DFT results

Task: estimate the PBEsol ΔSCF on r2SCAN+rVV10 geometries result for an N atom (in C7H18NSi, which has no bond to the surface; bonded to H, 2 C and Si; donating an H bond to O) of reacted trimethyl(pyrrolidino)silane (turned into C7H18NSi (with H from the slab, with no bond to the surface)) on amorphous SiO2 with 4.1 OH per nm² (coverage 0.69 per nm²) (remark: not checked against measurements; one small patch, and a learned potential made the glass; the surface is metastable, as it has a lower form; other products may be lower).
Answer: core-level N 1s binding-energy shift (relative to N bonded to 2 C and Si in gaseous SiMe3(NC4H8)) 2.32 eV

Task: estimate the HSE06 ΔSCF result for an N atom (bonded to 3 Si at 1.62 to 1.75 Å; 1.6 Å from the defect's centre; 6.2 Å into the amorphous Si3N4 from the interface) at a Si dangling bond (backed by three N) (charge +1; 6.4 Å into the amorphous Si3N4 from the interface) in a stack of SiO2/Si3N4 stack (structure 2) (remark: atoms' shifts narrowly missed their lab check; one small model of the interface).
Answer: core-level N 1s binding-energy shift (relative to the same atom without the defect) 1.18 eV

Task: estimate the r2SCAN ΔSCF on r2SCAN+rVV10 geometries result for an N atom (bonded to 2 C and Mo; N-C 1.45 to 1.46 Å, N-Mo 2.00 Å) of intact adsorbed Mo(NMe2)4 on Ru(0001), with a quarter layer of O in hcp hollows (2×2) (coverage 0.99 per nm²) (remark: not checked against measurements; partly dissociated, with a bond stretched by over 18%).
Answer: core-level N 1s binding-energy shift (relative to N bonded to 2 C and Mo in gaseous Mo(NMe2)4, after adding the adsorbate-free surface's work function) -0.06 eV, initial-state part of the N 1s shift (relative to N bonded to 2 C and Mo in gaseous Mo(NMe2)4, after adding the adsorbate-free surface's work function) 2.37 eV and final-state (screening) part of the N 1s shift (relative to N bonded to 2 C and Mo in gaseous Mo(NMe2)4, after adding the adsorbate-free surface's work function) -2.43 eV

Q: What does RPBE ΔSCF on r2SCAN+rVV10 geometries give for an N atom (in C10H28N5Ta; bonded to H, 2 C and Ta) of reacted Ta(NMe2)5 (split into C10H28N5Ta (on Ir and O) and 2 × H (on Ir)) on Ir(111), with a quarter layer of O in fcc hollows (2×2) (coverage 0.98 per nm²) (remark: not checked against measurements; other products may be lower)?
A: The core-level N 1s binding-energy shift (relative to N bonded to 2 C and Ta in gaseous Ta(NMe2)5, the mean over its unlike such atoms, after adding the adsorbate-free surface's work function) is 2.12 eV.

Task: estimate the r2SCAN ΔSCF on r2SCAN+rVV10 geometries result for an N atom (in C2H6N; bonded to 2 C, and to 2 Cu of the surface) of the adsorbed product of the step SiMe3(NMe2) → SiMe3* + NMe2* on bare Cu(100) (coverage 0.99 per nm²) (remark: not checked against measurements; the product may have lower forms).
Answer: core-level N 1s binding-energy shift (relative to N bonded to 2 C and Si in gaseous SiMe3(NMe2), after adding the adsorbate-free surface's work function) -1.42 eV, initial-state part of the N 1s shift (relative to N bonded to 2 C and Si in gaseous SiMe3(NMe2), after adding the adsorbate-free surface's work function) 1.63 eV and final-state (screening) part of the N 1s shift (relative to N bonded to 2 C and Si in gaseous SiMe3(NMe2), after adding the adsorbate-free surface's work function) -3.05 eV

Q: What does PBEsol ΔSCF on r2SCAN+rVV10 geometries give for an N atom (bonded to H and 2 Si, and to Ta of the surface) of intact adsorbed SiMe3(NHSiMe3) on distorted cubic TaN(100) without adsorbates (θ = 0.65 nm⁻²) (remark: not checked against measurements; the thin slab distorts; the surface is metastable, as it has a lower form; the slab is probably too thin, so it may be 0.4 eV off; at best metastable, as a reacted form is lower; the hole is probably overscreened in this small cell)?
A: The core-level N 1s binding-energy shift (relative to N bonded to H and 2 Si in gaseous SiMe3(NHSiMe3), after adding the adsorbate-free surface's work function) is 0.00 eV.

Task: estimate the PBEsol ΔSCF on r2SCAN geometries result for a defect pair of a Ge-for-Al substitution and a vacancy on the N sublattice in aluminum nitride (charge 0, atom: N with 3 Al at 1.88 to 1.89 Å and 1 Ge at 1.97 Å, 2.0 Å from the defect) (remark: such values missed their lab check).
Answer: core-level N 1s binding-energy shift (relative to the perfect crystal) -0.11 eV

Q: What does r2SCAN ΔSCF on r2SCAN+rVV10 geometries give for an N atom (bonded to N and O) of intact adsorbed N2O on bare monoclinic HfO2(-111) (coverage 0.76 per nm²) (remark: not checked against measurements; less sure, as electrons probably drifted into a level that the hole pulls down)?
A: The core-level N 1s binding-energy shift (relative to N bonded to N and O in gaseous N2O) is -1.52 eV and the final-state (screening) part of the N 1s shift (relative to N bonded to N and O in gaseous N2O) is -2.32 eV.

Task: estimate the r2SCAN ΔSCF on HSE06 geometries result for an N atom (bonded to 1 Al at 1.91 Å and 3 Ga at 1.94 to 1.97 Å; 3.2 Å from the defect's centre; 6.1 Å into the Al0.25Ga0.75N from the interface at the N face (000-1) of Al0.25Ga0.75N) at an N vacancy (charge +1; 6.1 Å into the Al0.25Ga0.75N from the interface at the N face (000-1) of Al0.25Ga0.75N) in a stack of Al2O3/Al0.25Ga0.75N(0001) (remark: atoms' shifts narrowly missed their lab check; one small model of the interface; the glass has partly ordered).
Answer: core-level N 1s binding-energy shift (relative to the same atom without the defect) 0.41 eV

Q: What does PBEsol ΔSCF on r2SCAN+rVV10 geometries give for an N atom (in C6H18HfN3; bonded to 2 C and Hf; one of 3 alike) of the adsorbed product of the step O-H* + Hf(NMe2)4 → O-Hf(NMe2)3* + HNMe2 on Si0.5Ge0.5(100) with all dimers as OH–Si–Ge–H, alternating in orientation along the row (θ = 0.82 nm⁻²) (remark: not checked against measurements; one random arrangement of the alloy; the product may have lower forms)?
A: The core-level N 1s binding-energy shift (relative to N bonded to 2 C and Hf in gaseous Hf(NMe2)4) is -0.56 eV.

Task: estimate the PBEsol ΔSCF on r2SCAN+rVV10 geometries result for an N atom (in C10H31N5Ta; bonded to 2 C and Ta; one of 3 alike) of reacted Ta(NMe2)5 (turned into C10H31N5Ta (with H from the slab, on Ga and O)) on InGaZnO4 (amorphous, 6.9 surface OH per nm²) (θ = 0.86 nm⁻²) (remark: not checked against measurements; one small patch, and a learned potential made the glass; the surface is metastable, as it has a lower form; other products may be lower).
Answer: core-level N 1s binding-energy shift (relative to N bonded to 2 C and Ta in gaseous Ta(NMe2)5, the mean over its unlike such atoms) 0.04 eV

Task: estimate the r2SCAN ΔSCF result for a defect pair of an interstitial H atom and an interstitial H atom in beta-silicon nitride (P63/m) (charge 0, atom: N with 3 Si at 1.73 to 1.74 Å, 2.5 Å from the defect) (remark: such values missed their lab check).
Answer: core-level N 1s binding-energy shift (relative to the same site in the perfect crystal) -0.08 eV, core-level N 1s binding-energy shift (relative to the mean over N's sites in the perfect crystal) 0.02 eV, initial-state part of the N 1s shift (relative to the same site in the perfect crystal) -0.08 eV and final-state (screening) part of the N 1s shift (relative to the same site in the perfect crystal) 0.00 eV

Q: What does HSE06 ΔSCF on r2SCAN+rVV10 geometries give for an N atom (in NH; bonded to H, and to F and 2 Al of the surface) of reacted NH (turned into FHN (with F from the slab, on Al)) on surface-fluorinated α-Al2O3(0001) bearing 15.3 bridge-bonded F per nm² (θ = 0.73 nm⁻²) (remark: not checked against measurements; other products may be lower)?
A: The core-level N 1s binding-energy shift (relative to N bonded to 3 H in gaseous NH3) is 1.48 eV.

Task: estimate the r2SCAN ΔSCF on r2SCAN+rVV10 geometries result for an N atom (bonded to 2 C and Si) of intact adsorbed SiH3(NiPr2) on bare Si(100), with buckled dimers (p(2×2)) (coverage 0.85 per nm²) (remark: not checked against measurements; at best metastable, as a reacted form is lower).
Answer: core-level N 1s binding-energy shift (relative to N bonded to 2 C and Si in gaseous SiH3(NiPr2)) 0.10 eV, initial-state part of the N 1s shift (relative to N bonded to 2 C and Si in gaseous SiH3(NiPr2)) 1.82 eV and final-state (screening) part of the N 1s shift (relative to N bonded to 2 C and Si in gaseous SiH3(NiPr2)) -1.72 eV

Q: What does RPBE ΔSCF on r2SCAN+rVV10 geometries give for an N atom (bonded to 2 C, and to 2 Mo of the surface) of intact adsorbed imidazole on Mo(110), with half a layer of O in threefold hollows (2×1) (coverage 0.89 per nm²) (remark: not checked against measurements; at best metastable, as a reacted form is lower)?
A: The core-level N 1s binding-energy shift (relative to N bonded to 2 C in gaseous imidazole, after adding the adsorbate-free surface's work function) is 0.34 eV.

Q: What does r2SCAN ΔSCF on r2SCAN+rVV10 geometries give for an N atom (bonded to H and 2 Si) of intact adsorbed SiMe3(NHSiMe3) on bare C54-TiSi2(001) (coverage 0.64 per nm²) (remark: not checked against measurements; the thin slab distorts; the surface is metastable, as it has a lower form; a bond of the surface opens; the hole is probably overscreened in this small cell)?
A: The core-level N 1s binding-energy shift (relative to N bonded to H and 2 Si in gaseous SiMe3(NHSiMe3), after adding the adsorbate-free surface's work function) is -0.55 eV and the final-state (screening) part of the N 1s shift (relative to N bonded to H and 2 Si in gaseous SiMe3(NHSiMe3), after adding the adsorbate-free surface's work function) is -1.40 eV.

Task: estimate the PBEsol ΔSCF on HSE06 geometries result for an N atom (bonded to 3 Ga at 1.87 to 1.88 Å; 3.6 Å from the defect's centre; 0.8 Å into the Al0.25Ga0.75N from the interface at the N face (000-1) of Al0.25Ga0.75N) at a Si dangling bond (backed by three N) (charge 0; spin moment 1 μB; 1.0 Å into the amorphous Si3N4 from the interface at the N face (000-1) of Al0.25Ga0.75N) in a stack of Si3N4 on polar Al0.25Ga0.75N surfaces (remark: atoms' shifts narrowly missed their lab check; one small model of the interface; the mean of any spin-split line).
Answer: core-level N 1s binding-energy shift (relative to the mean line inside the Al0.25Ga0.75N without the defect) -0.69 eV

Task: estimate the PBEsol ΔSCF on r2SCAN+rVV10 geometries result for an N atom (bonded to 2 C and Hf) of intact adsorbed HfCp(NMe2)3 on clean (110)-oriented RuAl surface (θ = 1.00 nm⁻²) (remark: not checked against measurements; partly dissociated, with a bond stretched by over 18%; at best metastable, as a reacted form is lower; the hole is probably overscreened in this small cell; a charge-transfer final state, so the main line may lie higher).
Answer: core-level N 1s binding-energy shift (relative to N bonded to 2 C and Hf in gaseous HfCp(NMe2)3, after adding the adsorbate-free surface's work function) -0.06 eV

Q: What does HSE06 ΔSCF on r2SCAN geometries give for a defect pair of a N-for-O substitution and a Sb-for-Sn substitution in rutile tin dioxide (P42/mnm) (charge 0, atom: N with 1 Sb at 1.96 Å and 2 Sn at 2.03 to 2.04 Å, part of the defect) (remark: such values missed their lab check)?
A: The core-level N 1s binding-energy shift (relative to N on O's site at charge -1) is 0.92 eV.

Task: estimate the PBEsol ΔSCF on r2SCAN+rVV10 geometries result for an N atom (bonded to 2 H and C, and to Al of the surface) of intact adsorbed aniline on clean (110)-oriented NiAl surface (θ = 1.08 nm⁻²) (remark: not checked against measurements).
Answer: core-level N 1s binding-energy shift (relative to N bonded to 2 H and C in gaseous aniline, after adding the adsorbate-free surface's work function) 0.00 eV

Q: What does PBEsol ΔSCF on r2SCAN geometries give for an N atom (bonded to 5 Ti at 2.06 to 2.15 Å and 1 Y at 2.87 Å; bonded to the added Y; in the electrode's outer plane) at Y on Hf's site (2.8 Å into the monoclinic HfO2(010) from the electrode's outer plane) in a stack of monoclinic HfO2(010) between TiN(001) electrodes (remark: atoms' shifts narrowly missed their lab check; one small model of the interface; the stack has a lower, rebuilt form)?
A: The core-level N 1s binding-energy shift (relative to the same atom without the defect) is -0.01 eV, the initial-state part of the N 1s shift (relative to the same atom without the defect) is -0.01 eV and the final-state (screening) part of the N 1s shift (relative to the same atom without the defect) is 0.00 eV.

Task: estimate the HSE06 ΔSCF on r2SCAN+rVV10 geometries result for a surface N atom (bonded to 4 Ga; 0.8 Å below the surface's top heavy atom; N-Ga 1.91 to 1.96 Å; one of 3 alike) of GaN(0001), with H on three in four of the top Ga atoms (remark: its lab check passed, but had no case like this; the slab has an unscreened polarization field; the slab's own field lowers the top's lines by roughly 0.2 eV against the substrate's).
Answer: core-level N 1s binding-energy shift (relative to the substrate's own line) -0.41 eV

Q: What does HSE06 ΔSCF on r2SCAN geometries give for a defect pair of a N-for-C substitution and an interstitial O atom in 4H-silicon carbide (4H polytype, charge -1, on the C site with 4 Si at 1.89 Å, atom: N with 4 Si at 1.76 to 2.07 Å and 1 O at 2.23 Å, part of the defect) (remark: such values missed their lab check)?
A: The core-level N 1s binding-energy shift (relative to N on C's site at charge +1) is -2.04 eV.

Task: estimate the r2SCAN ΔSCF result for a defect pair of a N-for-O substitution and a vacancy on the O sublattice in cubic scandium oxide (charge -1, atom: N with 4 Sc at 2.05 to 2.10 Å, part of the defect) (remark: such values missed their lab check).
Answer: core-level N 1s binding-energy shift (relative to N on O's site at charge -1) 0.01 eV, initial-state part of the N 1s shift (relative to N on O's site at charge -1) 0.07 eV and final-state (screening) part of the N 1s shift (relative to N on O's site at charge -1) -0.06 eV